DFT results

| formula | symmetry | system | functional | remark | result |
|---|---|---|---|---|---|
| monoclinic Cd₃SbBr₂Cl | Pm | - | MACE-MPA-0 (machine-learned potential) | - | transverse sound velocity v_t of the polycrystalline aggregate 1.011 km s⁻¹; elastic-constant Debye temperature T_D 99.51 K |
| monoclinic Cd₃SSe₂ | C2/m | - | DFT (PBEsol) | - | ΔH_f -0.50 eV atom⁻¹ |
| MnSi2 | P6422 | on the lattice of VSi2 | DFT (r2SCAN) | - | DOS near E_F (about ±0.2 eV) 0.480 states/eV per atom; spin polarization P close to the Fermi level -18.57 %; maximum local spin moment 2.039 Bohr magnetons |
| orthorhombic ordered Ga₀.₅Al₀.₅P₀.₂₅Sb₀.₇₅ | Fmm2 | - | revPBE0+SOC | - | average volume per atom 27.0 Å3/atom |
| rhombohedral ZnAgPdCa | R3m | - | PET-MAD-S 1.6 (machine-learned potential) | without LO-TO splitting | highest-frequency Γ mode without LO–TO splitting 196 cm^-1 |
| monoclinic ordered In₀.₂₅Ga₀.₂₅Al₀.₅P₀.₇₅As₀.₂₅ | Cm | - | hybrid DFT (HSE06) | - | computed band gap 2.10 eV |
| rhombohedral Ba₂AsI | R-3m | - | DFT (PBEsol) | - | computed minimum direct band gap 1.059 eV |
| cubic RaRbF₆ | Pm-3 | +2% strain applied along the [001] axis | r2SCAN+SOC | - | computed band gap 0.00 eV |
| trigonal Ta₂CN | P3m1 | -1% biaxial strain parallel to (0001) | DFT-LDA | - | DOS near E_F (about ±0.2 eV) 0.593 states/eV per atom; average band velocity magnitude at E_F 3.532 10⁵ m/s |
| hexagonal FeRhTa | P6₃/mmc | - | DFT (r2SCAN) | without LO-TO splitting | highest-frequency Γ mode without LO–TO splitting 280 cm^-1 |
| rhombohedral Ga₂In₂BN₅ | R3m | - | DFT (r2SCAN) | - | average volume per atom 11.9 Å3/atom |
| rhombohedral CoNiO₂ | R-3m | - | DFT (PBEsol) | - | DOS near E_F (about ±0.2 eV) 0.541 states/eV per atom; average band velocity magnitude at E_F 2.129 10⁵ m/s |